First-principles data

Ba2Au3Zn4Sn (P-4m2, tetragonal) by r²SCAN -> unscreened plasma energy of free electrons 3.81 eV, least unscreened plasma energy over polarisations 2.31 eV, lowest plasmon 10.26 eV, plasmonic quality −ε1/ε2 at 633 nm 0.48, sunlight absorbed by an opaque piece 35 %, daylight through a 10 nm film 24 %
Ca2Au3In4Ge2 (Cmmm) by r²SCAN -> interband ε2 (0.5 eV) 58, interband ε2 (0.75 eV) 39, interband ε2 (1 eV) 29, interband ε2 (1.25 eV) 25, interband ε2 (1.5 eV) 19, interband ε2 (2 eV) 17